First-principles data

gaseous MoCl(NCMe)2, name: bis(acetonitrile)chloromolybdenum
functional: ωB97X-D3(BJ)
lowest Hirshfeld spin population on one acetonitrile ligand: 0.11
highest Hirshfeld spin population on one acetonitrile ligand: 0.26